{"formula": "Ba2Sc2O5", "sg": "#123", "xc": "r²SCAN", "conduction-band density-of-states effective mass [m₀]": 0.74, "effective DOS Nc (T = 300 K) [cm^-3]": 1.6e+19, "splitting between the lowest and second-lowest conduction bands [eV]": 2.98, "effective mass of holes [m₀]": 1.5, "hole density-of-states effective mass [m₀]": 2.7, "effective density of states for holes at T = 300 K [cm^-3]": 1.1e+20}
{"formula": "La2IrPt", "sg": "#38", "xc": "r²SCAN", "ΔHf [eV atom⁻¹]": -1.0}
{"formula": "Ba8Sr", "sg": "#63", "xc": "r²SCAN", "remark": "metallic, and in good metals electrons carry most of the heat", "Pugh ratio (K/G)": 1.44, "longitudinal sound velocity vL [km/s]": 2.27, "vt [km/s]": 1.36, "Debye sound velocity vD [km/s]": 1.51, "Debye temperature [K]": 111, "amorphous limit of the lattice thermal conductivity [W/(m K)]": 0.17}
{"formula": "PdGa2Br8", "sg": "#12", "xc": "r2SCAN+rVV10 shifted to the HSE06 gap", "refractive index n (λ → ∞)": 1.99, "ε∞": 3.95, "RI at 589 nm": 2.09, "long-wavelength refractive-index anisotropy": 0.229, "birefringence value (Δn) at λ = 589 nm": 0.315, "Abbe number": 10}
{"formula": "Ta3B4", "sg": "#71", "xc": "r²SCAN", "DOS at the Fermi level [per eV per atom]": 0.24}
{"formula": "Mg2ZrPd", "sg": "#63", "xc": "r²SCAN", "V/N [Å3/atom]": 20}
{"formula": "Co2Pd2O7", "sg": "#227", "xc": "r2SCAN+U", "compression modulus [GPa]": 179}
{"formula": "ScHfZr4Si4", "sg": "P4/m", "xc": "r²SCAN", "scandium 3d density of states at the Fermi energy per eV per scandium atom": 0.94, "hafnium 5d density of states at the Fermi energy per eV per hafnium atom": 0.92, "zirconium 4d density of states at the Fermi energy per eV per zirconium atom": 0.80, "silicon 3p density of states at the Fermi energy per eV per silicon atom": 0.088}
{"formula": "MgV3(SO4)6", "sg": "#1", "xc": "r2SCAN+U", "average QTAIM atomic volume of Mg [Å^3]": 4.6, "average QTAIM atomic volume of V [Å^3]": 7.6, "average QTAIM atomic volume of S [Å^3]": 3.4, "average QTAIM atomic volume of O [Å^3]": 15.4}
{"formula": "FeCm3O6", "sg": "#36", "xc": "r2SCAN+U", "ΔHf [eV atom⁻¹]": -3.2}
{"formula": "Sc6SiP2S3", "sg": "#12", "xc": "r²SCAN", "bare Drude plasma energy [eV]": 4.33, "lowest principal unscreened plasma frequency [eV]": 4.13, "first (lowest) plasmon energy [eV]": 18.27, "solar absorptivity of the opaque material [%]": 58, "luminous transmittance of a 10 nm thick film [%]": 43, "hyperbolic bandwidth [eV]": 0.00}
{"formula": "Tl6CdI2Br6", "sg": "#225", "xc": "r2SCAN+rVV10", "ΔHf [eV atom⁻¹]": -0.8}
{"formula": "Rh4AlSi3", "sg": "R3", "xc": "r²SCAN", "remark": "metallic, and in good metals electrons carry most of the heat", "electronic heat conductivity λe at 300 K by the Wiedemann–Franz–Lorenz law [W/(m K)]": 8.0, "Pugh ratio (K/G)": 2.55, "longitudinal sound velocity vL [km/s]": 6.31, "vt [km/s]": 3.20, "Debye sound velocity vD [km/s]": 3.59, "Debye temperature [K]": 453, "amorphous limit of the lattice thermal conductivity [W/(m K)]": 1.3}
{"formula": "Hf2MoB6", "sg": "#191", "xc": "r²SCAN", "perceptual lightness L*": 74, "CIE 1976 a* coordinate": 4, "b* value": 2, "CIELAB chroma": 4}
{"formula": "ordered Ba0.25Sr0.75S", "sg": "#65", "xc": "r2SCAN+rVV10", "mean Bader charge on barium atoms [e]": 1.44, "mean Bader charge on strontium atoms [e]": 1.53, "mean Bader charge on sulfur atoms [e]": -1.51}
{"formula": "Na3Ga(PO4)2", "sg": "#2", "xc": "r²SCAN", "closest P–O contact distance [Å]": 1.51, "closest Ga–O contact distance [Å]": 1.88, "closest Na–O contact distance [Å]": 2.24}